First-principles data

[r2SCAN+rVV10] Na2MoS4 in P2_1/m: average electron effective mass = 0.91 m_e
[r2SCAN] CsAgF2 in Cmcm: average electron effective mass = 0.58 m_e
[r2SCAN] barium erbium niobate in Fm-3m: average electron effective mass = 0.77 m_e
[r2SCAN+rVV10] SiCl3F in Pnma: average electron effective mass = 0.61 m_e
[r2SCAN] Na2Mn2SnS6 in C2/m: average electron effective mass = 3.30 m_e
[r2SCAN+rVV10] AuIn5Te8 in C2: average electron effective mass = 0.14 m_e
[r2SCAN] beta-potassium hexafluoroaluminate in I4/m: average electron effective mass = 0.56 m_e
[r2SCAN] Li13P4N10Cl3 in Fm-3m: average electron effective mass = 0.70 m_e
[r2SCAN+rVV10] CsBi in P21/c: average electron effective mass = 0.55 m_e
[r2SCAN] U2TaS6 in P2_1/c: average electron effective mass = 3.80 m_e
[r2SCAN] calcium metatantalate in P4_2/mnm: average electron effective mass = 1.80 m_e
[r2SCAN+rVV10] Tl4GeS4 in Cc: average electron effective mass = 0.66 m_e